chlorine interstitial (Cl_i) in a-In-Ga-Zn-O with In:Ga:Zn = 10:1:1, at a site where it rests at charge -1 as a chloride ion, with Cl bonded to In at 2.48 Å, In at 2.51 Å, Fermi level at the conduction band minimum, against ½Cl2 / DD-PBE0 (remark: a learned potential made the glass; not checked against measurements; one site in one model; includes a lasting rearrangement of the glass) / formation energy (charge -1) -1.21 eV
cyclo[C(CH2CH3)(SiH)CHCHCHCH](ads) on NiSi2(111), Si-terminated / r2SCAN+rVV10//rev-vdW-DF2 (remark: the same calculation in rev-vdW-DF2 missed its lab check) / formation energy (against CH4(g), SiH4(g) and H2(g)) 6.67 eV
hydrogen interstitial (H_i) in a-In-Ga-Zn-O with In:Ga:Zn = 5:1:3, mean over 7 sites with 3 In around the hydroxyl's O, Fermi level at the conduction band minimum, against ½H2 / HSE (remark: a learned potential made the glass; not checked against measurements) / formation energy (charge +1) -0.88 eV
AlClI3 on Al-terminated gamma-TiAl(110) / RPBE//rev-vdW-DF2 (remark: the same calculation in rev-vdW-DF2 missed its lab check; a bond is so stretched that an adsorbate may be little more than its pieces) / formation energy (against Al(s), HCl(g), HI(g) and H2(g)) -4.02 eV
N(CH3)2 adsorbed on Si-terminated tetragonal WSi2(112) / r2SCAN+rVV10//rev-vdW-DF2 (remark: the same calculation in rev-vdW-DF2 missed its lab check) / formation energy (against CH4(g), NH3(g) and H2(g)) 0.71 eV
CoOCp adsorbed on Co(0001) / r2SCAN+rVV10//rev-vdW-DF2 (remark: the same calculation in rev-vdW-DF2 missed its lab check) / formation energy (against Co(s), CH4(g), H2O(g) and H2(g)) 5.39 eV
oxygen vacancy (V_O) in amorphous indium zinc oxide with In:Zn = 1:2, mean over sites, Fermi level at the conduction band minimum, against ½O2 / HSE (remark: a learned potential made the glass; not checked against measurements) / formation energy (charge +2) 2.66 eV
interstitial O2 molecule in 3:1:2 amorphous In-Ga-Zn oxide (ratio In:Ga:Zn), at a site beside a void where it rests at charge 0 as a triplet O2 molecule, with O bonded to no metal, and O bonded to no metal, Fermi level at the conduction band minimum, against O2 gas / HSE06 (relaxed in HSE06) (remark: a learned potential made the glass; not checked against measurements, and a related check on crystals missed; without dispersion; one site in one model) / formation energy (charge 0) 1.68 eV